DFT results

Formula & Symmetry & Theory & Result & experiment \\
\hline
KGeH3 & R3m, No. 160 & r²SCAN+rVV10 & volumetric mass density 2.11 g/cm3; energy above the convex hull of competing phases 35 meV atom⁻¹; cohesive energy 2.56 eV atom⁻¹ & - \\
potassium lithium aluminum fluoride (KLi2AlF6) & Imm2, No. 44 & r²SCAN+rVV10 & volumetric mass density 2.61 g/cm3; energy above the convex hull of competing phases 48 meV atom⁻¹; cohesive energy 4.80 eV atom⁻¹ & - \\
intermetallic LaPdBi2 & P4/nmm, No. 129 & r²SCAN+rVV10 & volumetric mass density 10.17 g/cm3; energy above the convex hull of competing phases 4 meV atom⁻¹; cohesive energy 4.26 eV atom⁻¹; electronic DOS g(E_F) 0.67 per eV per atom & - \\
Rb2PdI2Br4 & I4/mmm, No. 139 & r²SCAN+rVV10 & volumetric mass density 4.70 g/cm3; energy above the convex hull of competing phases 7 meV atom⁻¹; cohesive energy 2.72 eV atom⁻¹ & - \\
In2S2Br & C2/m & optB86b-vdW & volumetric mass density 4.62 g/cm3; energy above the convex hull of competing phases 55 meV atom⁻¹ & - \\
rubidium nickel fluoride (Rb2NiF6) & Fm-3m, No. 225 & r²SCAN+rVV10 & volumetric mass density 4.00 g/cm3; energy above the convex hull of competing phases -113 meV atom⁻¹; cohesive energy 3.85 eV atom⁻¹ & - \\
sodium cadmium phosphide (NaCdP) & P63/mmc, No. 194 & r²SCAN+rVV10 & volumetric mass density 4.21 g/cm3; energy above the convex hull of competing phases 65 meV atom⁻¹; cohesive energy 2.38 eV atom⁻¹ & - \\
Nb4C3S & P-6m2 & DFT (r2SCAN) & volumetric mass density 7.27 g/cm3; cohesive energy 7.18 eV atom⁻¹; electronic DOS g(E_F) 0.322 per eV per atom & - \\
sodium magnesium beryllium fluoride (NaMgBeF5) & C2/c, No. 15 & DFT (r2SCAN) & volumetric mass density 2.82 g/cm3; energy above the convex hull of competing phases -10 meV atom⁻¹; cohesive energy 4.90 eV atom⁻¹ & - \\
Mg2SnSb2 & P-3m1 & r²SCAN+rVV10 & volumetric mass density 4.86 g/cm3; cohesive energy 2.82 eV atom⁻¹ & - \\
ThCr2Si2-type BaZn2P2 & - & r²SCAN+rVV10 & volumetric mass density 5.23 g/cm3; energy above the convex hull of competing phases 25 meV atom⁻¹; cohesive energy 3.36 eV atom⁻¹ & - \\
magnesium beryllium phosphide (MgBe2P2) & P-3m1, No. 164 & DFT (r2SCAN) & volumetric mass density 2.43 g/cm3; energy above the convex hull of competing phases -81 meV atom⁻¹; cohesive energy 3.79 eV atom⁻¹ & - \\
RbClF2 & I4/mcm & r²SCAN+rVV10 & volumetric mass density 3.33 g/cm3; energy above the convex hull of competing phases 7 meV atom⁻¹; cohesive energy 2.82 eV atom⁻¹ & - \\
intermetallic Sc3Ru & I-42m, No. 121 & DFT (r2SCAN) & volumetric mass density 4.72 g/cm3; energy above the convex hull of competing phases 49 meV atom⁻¹; cohesive energy 4.93 eV atom⁻¹; electronic DOS g(E_F) 0.85 per eV per atom & - \\
ZrCuSiP & P4/nmm, No. 129 & DFT (r2SCAN) & volumetric mass density 5.84 g/cm3; energy above the convex hull of competing phases 20 meV atom⁻¹; cohesive energy 5.20 eV atom⁻¹; electronic DOS g(E_F) 0.15 per eV per atom & - \\
ThH2Br2 & P-4m2, No. 115 & optB86b-vdW & volumetric mass density 5.62 g/cm3; energy above the convex hull of competing phases 185 meV atom⁻¹ & - \\
lanthanum oxide (La2O3) & Cmc21, No. 36 & DFT (r2SCAN) & volumetric mass density 6.35 g/cm3; cohesive energy 6.86 eV atom⁻¹ & La2O3 (P-3m1): cohesive energy 7.04 eV per atom; La2O3 (hexagonal, P-3m1): density 6.51 g/cm³ (X-ray) \\
intermetallic Li2InSn4 & P4/mbm, No. 127 & DFT (r2SCAN) & volumetric mass density 6.15 g/cm3; energy above the convex hull of competing phases 61 meV atom⁻¹; cohesive energy 2.82 eV atom⁻¹; electronic DOS g(E_F) 0.37 per eV per atom & - \\
sodium silver praseodymium bromide (NaAg2Pr3Br12) & P3, No. 143 & r²SCAN+rVV10 & volumetric mass density 5.54 g/cm3 & - \\
niobium iridium zinc boride (NbIr4ZnB4) & P1, No. 1 & DFT (r2SCAN) & volumetric mass density 14.04 g/cm3; cohesive energy 6.42 eV atom⁻¹; electronic DOS g(E_F) 0.265 per eV per atom & - \\
Li2SO4·H2O & P21, No. 4 & r²SCAN+rVV10 & volumetric mass density 2.15 g/cm3; energy above the convex hull of competing phases -6 meV atom⁻¹; cohesive energy 4.30 eV atom⁻¹ & density 2052 kg/m³ (monoclinic, single crystal) \\
sodium calcium fluoride (NaCaF3) & R3c, No. 161 & r²SCAN+rVV10 & volumetric mass density 2.79 g/cm3; energy above the convex hull of competing phases 66 meV atom⁻¹; cohesive energy 4.90 eV atom⁻¹ & - \\
CsZnI3 & P-1 & DFT (r2SCAN) & volumetric mass density 4.09 g/cm3; energy above the convex hull of competing phases 9 meV atom⁻¹; cohesive energy 2.35 eV atom⁻¹ & - \\
barium ruthenium nitride (Ba3RuN3) & P63/m, No. 176 & r²SCAN+rVV10 & volumetric mass density 5.78 g/cm3; energy above the convex hull of competing phases -111 meV atom⁻¹; cohesive energy 4.69 eV atom⁻¹; electronic DOS g(E_F) 0.14 per eV per atom & - \\
K2Al2As2O7 & P3 & r²SCAN+rVV10 & volumetric mass density 3.16 g/cm3; energy above the convex hull of competing phases 49 meV atom⁻¹; cohesive energy 5.03 eV atom⁻¹ & - \\
Cs3GaWO6 & P-1 & DFT (r2SCAN) & volumetric mass density 4.68 g/cm3; energy above the convex hull of competing phases 48 meV atom⁻¹; cohesive energy 4.91 eV atom⁻¹ & - \\
PtAl & P63/mmc & DFT (r2SCAN) & volumetric mass density 11.10 g/cm3; energy above the convex hull of competing phases 154 meV atom⁻¹; cohesive energy 5.59 eV atom⁻¹; electronic DOS g(E_F) 0.22 per eV per atom & PtAl (P213): density 12.8 g/cm³ (X-ray) \\
intermetallic CaPdIn4 & Cmcm, No. 63 & DFT (r2SCAN) & volumetric mass density 7.10 g/cm3; energy above the convex hull of competing phases 11 meV atom⁻¹; cohesive energy 3.16 eV atom⁻¹; electronic DOS g(E_F) 0.32 per eV per atom & - \\
HfGe2Te5 & Cmcm & r²SCAN+rVV10 & volumetric mass density 6.60 g/cm3; energy above the convex hull of competing phases 33 meV atom⁻¹; cohesive energy 3.80 eV atom⁻¹ & - \\
Li2WO4 & P212121 & DFT (r2SCAN) & volumetric mass density 6.07 g/cm3; energy above the convex hull of competing phases 56 meV atom⁻¹; cohesive energy 5.58 eV atom⁻¹ & - \\
SrNiBN & P4/nmm & DFT (r2SCAN) & volumetric mass density 5.40 g/cm3; energy above the convex hull of competing phases 29 meV atom⁻¹; cohesive energy 5.19 eV atom⁻¹; electronic DOS g(E_F) 0.08 per eV per atom & - \\
TaSeS & P3m1, No. 156 & DFT (LDA) & volumetric mass density 8.44 g/cm3; electronic DOS g(E_F) 0.49 per eV per atom & - \\